Computed values

We ran rev-vdW-DF2 on Ru(tmm)(CO)3 adsorbed on Al-terminated RuAl(100) precovered with 3.1 CH3CH(CH2)CH3 per nm² (1.61 nm² cell, tmm: trimethylenemethane) and found that its q_ads (Bader) is -1.70 e, its work function shift upon adsorption is 0.41 eV and its largest harmonic frequency of the adsorbed species is 3113 cm-1.

When HBr adsorbed on AlN(10-10), with one NH2 on each top Al and one H on each top N (coverage 1.08 per nm², intact) is calculated with r²SCAN+rVV10 (remark: at best metastable, as a reacted form is lower in r2SCAN+rVV10), the adsorbate net charge from Bader analysis is -0.01 e and the vacuum-level change caused by the adsorbate is -0.11 eV.